Simulation summary

non-crystalline InGaZnO4, Zn atom (bonded to 4 O; 3.65 Å from the defect) at interstitial H (charge -1; as H on metal; nearest metals In at 1.7 Å, Ga at 2.4 Å, In at 2.6 Å, In at 3.1 Å and In at 3.2 Å) / r²SCAN (remark: not checked against measurements; a learned potential made the glass; usually not the lowest form at this charge; without the cell's charged background, about 0.2 eV higher per unit of positive charge; with the core hole its sign may differ) / initial-state Zn 1s binding-energy shift (relative to its element's mean in the defect-free film) -0.55 eV / initial-state Zn 1s binding-energy shift (relative to the same atom without the defect) -0.03 eV